Computed values

| compound | symmetry | case | functional | result |
|---|---|---|---|---|
| TiPd12 | Im-3 | (310) surface | r2SCAN meta-GGA | surface energy σ 1.61 J/m^2 |
| Mg3Rh2F12 | P-42_1m | - | HSE06 hybrid DFT | theoretical band-gap energy 3.36 eV |